DFT results

| Formula | Symmetry | Case | Method | Remark | Result |
|---|---|---|---|---|---|
| WPt2 | Immm | +2% biaxial strain in the (001) plane | PET-OMAD-S (machine-learned potential) | without LO-TO splitting | maximum zone-center phonon frequency (no LO-TO splitting) 191 cm^-1 |
| RbKAu2C4 | P-4m2 | - | PBEsol | - | atomic volume 25 Å³ per atom |
| BeHg2Zn2Se5 | I-4m2, #119 | - | N12-SX | - | theoretical Eg (direct) 1.379 eV |
| LaRh2Zn3 | P6/mmm, #191 | +1% uniaxial strain along [1-100] | HISS | - | atomic volume 18 Å³ per atom |